First-principles data

Calculations on monoclinic ordered AgGa0.5Al0.5S2 (space group C2) with GGA-PBE yield a length of lattice vector a of 8.155 Å, a b lattice parameter of 10.59 Å, a c-axis lattice parameter of 5.766 Å, a volumetric mass density of 4.157 g/cm3 and a mean nearest-neighbor separation of 2.360 Å.

Calculations on a sheet of WTeSe with r2SCAN+rVV10 yield a valence band maximum below the vacuum level of 5.04 eV.

Calculations on Th5Sn3 (space group P63/mcm) with GGA-PBEsol yield a computed bandgap energy of 0.00 eV.

With GGA-PBE, we obtain for orthorhombic ordered PtGe0.5Si0.5 (space group Pmc2_1) a volume per atom of 16.1 Å^3/atom.

With rVV10, we obtain for hexagonal AgInPCl (space group P-6m2) (at a pressure of 4 GPa) a computed bandgap energy of 0.00 eV.

With GGA-PBE, we obtain for tetragonal YTaO4 (space group P-4m2) (at a pressure of 12 GPa) a length of lattice vector a of 3.530 Å, a c-axis lattice parameter of 5.266 Å, a volumetric mass density of 8.450 g/cm3, a mean nearest-neighbor separation of 2.093 Å, a minimum first-shell distance around Ta of 2.022 Å and a distance from tantalum to the furthest atom in its first coordination sphere of 2.022 Å. In experiments on YTaO4 (phase not stated) at ambient pressure, the density is 7.5 g/cm³ (Nb-activated phosphor).

With r²SCAN, we obtain for orthorhombic NbWC2 (space group Pmmm) (at a pressure of 3 GPa) a volumetric mass density of 10.51 g/cm3, a mean nearest-neighbor separation of 2.138 Å and a mean distance d_avg of the 12 nearest atoms from the C site of 2.717 Å.

Calculations on ScAlGa2N4 (space group Pm) (+5.4% shear strain between [001] and [100]) with PET-OMat-S (machine-learned potential) yield an E(ε) − E(0) of 8.937 meV per atom and a τ of 4.255 GPa.

With PBE+D3(BJ), we obtain for 1T-PtSe2 (space group P-3m1) a length of lattice vector a of 3.772 Å, a c-axis lattice parameter of 4.808 Å, a volumetric mass density of 9.897 g/cm3, a mean nearest-neighbor separation of 2.527 Å, a minimum first-shell distance around Pt of 2.527 Å and a distance from platinum to the furthest atom in its first coordination sphere of 2.527 Å. Measurements on PtSe2 (P-3m1) find a = 3.72, c = 5.06 Å (CdI2 type (C6)) and a density of 9.53 g/cm³.

With rSCAN, we obtain for zinc blende Si0.5Sn0.5 (-1% strain applied along the [111] axis) a volume per atom of 27.2 Å^3/atom.

Calculations on monoclinic ScIn3Al2N6 (space group Cm) with GGA-PBEsol yield a length of lattice vector a of 12.38 Å, a b lattice parameter of 3.364 Å, a c-axis lattice parameter of 8.004 Å, a volumetric mass density of 5.424 g/cm3, a mean nearest-neighbor separation of 1.983 Å and a conventional-cell β of 104.3 °.

Calculations on rhombohedral YInN2 (space group R-3m) with DFT-LDA yield a volume per atom of 13.0 Å^3/atom.